Calculated properties

1. Cu3Au-type La3In: PET-OMat-S (machine-learned potential) lowest optical phonon at the zone centre (negative if imaginary) 41.17 cm⁻¹
2. NaCl-type indium antimonide, biaxial ε∥ = +1.5%, (001) plane: DFT (LDA) lowest optical phonon at the zone centre (negative if imaginary) 90.57 cm⁻¹